{"compound": "ordered CaSn0.5Ge0.5Se2", "space_group": "P2/m, monoclinic", "method": "SevenNet-l3i5 (machine-learned potential)", "formation energy [eV atom⁻¹]": -1.09}
{"compound": "YTiGe", "space_group": "P4/nmm, tetragonal", "method": "WC", "formation energy [eV atom⁻¹]": -0.76}
{"compound": "Ta8Au", "space_group": "I4/mmm, tetragonal", "method": "PET-OMat-S (machine-learned potential)", "formation energy [eV atom⁻¹]": -0.05}
{"compound": "Li2CuAsS4", "space_group": "I-42m, tetragonal", "method": "HSE06", "formation energy [eV atom⁻¹]": -0.71}
{"compound": "SrMgAl2Ge2", "space_group": "P-3m1, trigonal", "method": "PET-OMAD-S (machine-learned potential)", "formation energy [eV atom⁻¹]": -0.31}
{"compound": "In4Al2N3Sb3", "space_group": "P3m1, trigonal", "method": "r2SCAN", "formation energy [eV atom⁻¹]": 0.07}
{"compound": "Cd3S2Se", "space_group": "Immm, orthorhombic", "method": "r2SCAN", "formation energy [eV atom⁻¹]": -0.71}
{"compound": "ordered Sc0.6In0.2Ga0.2N", "space_group": "Imm2, orthorhombic", "method": "r2SCAN+SOC", "formation energy [eV atom⁻¹]": -1.29}
{"compound": "InGa2B2P5", "space_group": "R3m, rhombohedral", "method": "PBEsol", "formation energy [eV atom⁻¹]": -0.06}
{"compound": "YPdAl5", "space_group": "P4/mmm, tetragonal", "method": "r2SCAN", "formation energy [eV atom⁻¹]": -0.56}
{"compound": "Mg4BiSbN6", "space_group": "Cm", "method": "PBEsol", "remark": "doubtful: two programs disagree under PBEsol", "formation energy [eV atom⁻¹]": -0.29}
{"compound": "ordered RhAsSe0.25S0.75", "space_group": "Cm, monoclinic", "method": "r2SCAN", "formation energy [eV atom⁻¹]": -0.70}
{"compound": "NiRh2", "space_group": "Immm, orthorhombic", "method": "MACE-MPA-0 (machine-learned potential)", "formation energy [eV atom⁻¹]": 0.03}
{"compound": "Cu3WAs2", "space_group": "P-4m2, tetragonal", "method": "PBEsol", "formation energy [eV atom⁻¹]": 0.10}
{"compound": "BiAlO3", "space_group": "Amm2", "method": "LDA", "remark": "doubtful: it includes the strain energy of another functional's geometry", "formation energy [eV atom⁻¹]": -2.49}
{"compound": "Ti5Ru", "space_group": "P4/mmm, tetragonal", "method": "r2SCAN", "formation energy [eV atom⁻¹]": -0.24}
{"compound": "Ba3Sr3S2Se4", "space_group": "C2, monoclinic", "method": "LAK", "remark": "doubtful: it includes the strain energy of another functional's geometry", "formation energy [eV atom⁻¹]": -2.34}
{"compound": "Hf2WC3", "space_group": "P-3m1, trigonal", "method": "OFR2", "remark": "doubtful: it includes the strain energy of another functional's geometry", "formation energy [eV atom⁻¹]": -0.77}
{"compound": "calcite-type InBO3", "space_group": "R-3c", "method": "r2SCAN", "formation energy [eV atom⁻¹]": -2.31}
{"compound": "YbPdAu4", "space_group": "F-43m, cubic", "method": "MACE-MPA-0 (machine-learned potential)", "formation energy [eV atom⁻¹]": -0.43}
{"compound": "CuAgHgGeS4", "space_group": "I-4, tetragonal", "method": "r2SCAN", "formation energy [eV atom⁻¹]": -0.35}
{"compound": "ZnSiO3", "space_group": "R3c, rhombohedral", "experiment": "ZnSiO3 (phase not stated): formation enthalpy -1260 kJ/mol (298 K)", "method": "r2SCAN", "formation energy [eV atom⁻¹]": -2.26}
{"compound": "Ta2AgCu", "space_group": "P4mm", "method": "r2SCAN", "formation energy [eV atom⁻¹]": 0.25}
{"compound": "Ca4NPTe", "space_group": "Cmcm, orthorhombic", "method": "PET-OMat-S (machine-learned potential)", "formation energy [eV atom⁻¹]": -1.23}